Computed values

triclinic ordered In$_{0.625}$Ga$_{0.375}$Te$_{0.25}$Se$_{0.75}$ (space group P1), $\mathrm{Sn_{In}}$ center (site 1 of 5), 1-in-10 replacement
functional: r²SCAN+rVV10
remark: doubtful: it includes the strain energy of another functional's geometry
substitutional energy: 1.4 eV

trigonal Mo$_2$C (dimolybdenum carbide) (space group P-31m), $\mathrm{Pb_{Mo}}$ center, 1-in-18 replacement
functional: MACE-MPA-0 (machine-learned potential)
substitutional energy: 3.8 eV

ordered SnS$_{0.25}$Se$_{1.75}$, $\mathrm{Cl_{Se}}$ center (site 7 of 7) in a sheet, 1-in-21 replacement
functional: DFT (PBEsol)
remark: doubtful
substitutional energy: -0.9 eV

1T-TiTe2 (space group P-3m1), In substituting for Ti, 1 in 9
functional: rVV10
substitutional energy: 2.1 eV